In₂Ga₂STe₂Se in Pm, No. 6 / LDA (remark: doubtful: it includes the strain energy of another functional's geometry) / mixing energy relative to In₂Ga₂SSe₃ and In₂Ga₂STe₃ in the Pm structure -2.184 meV/atom